Within r²SCAN, heavily doped InSb (F-43m) with 3.12% substitution of Sb by Ge ([Ge] = 4.5×10²⁰ cm⁻³) (neutral dopants in a periodic supercell, undoped r2SCAN+rVV10 lattice parameters) (remark: the same calculation in HSE06 missed its lab check) is found to have a spin-orbit-induced change in the Drude effective mass of the dopant-free host with the same number of holes in rigid bands of 25 %.
Within r²SCAN, α-Ga2O3 (R-3c) with Ti on 1.56% of the Ga sites (6.5×10²⁰ cm⁻³) (periodic array of neutral dopants, at the undoped r2SCAN lattice, site symmetry 1) (remark: the same calculation in HSE06 missed its lab check; another form is close in energy, and other methods may prefer it; dopant states pin the Fermi level, so the carrier count is an estimate) is found to have a SOC-induced change in the optical effective mass (undoped host, rigid-band approximation, same electron concentration) of 0.0 %.
Within r²SCAN, InN (P63mc) with Si on 6.25% of the In sites (2.0×10²¹ cm⁻³) (periodic array of neutral dopants, at the undoped r2SCAN lattice) (remark: the same calculation in HSE06 missed its lab check) is found to have a SOC-induced change in the optical effective mass (undoped host, rigid-band approximation, same electron concentration) of 0.0 %.
Cl_O-substituted α-Ga2O3 (R-3c) at an Cl fraction of 1.04% on the O site, 6.5×10²⁰ cm⁻³ (neutral dopants arranged periodically, cell fixed to the undoped r2SCAN cell) was studied in r²SCAN (remark: the same calculation in HSE06 missed its lab check), where its SOC-induced change in the optical effective mass (undoped host, rigid-band approximation, same electron concentration) equals 0.0 %.
Within r²SCAN, Zn2SnO4 (P4122), with 12.5% of Sn replaced by Ta (1.5 × 10^21 cm^-3) (neutral dopants arranged periodically, cell fixed to the undoped r2SCAN cell) (remark: the same calculation in HSE06 missed its lab check) is found to have a SOC-induced change in the optical effective mass (undoped host, rigid-band approximation, same electron concentration) of 0.0 %.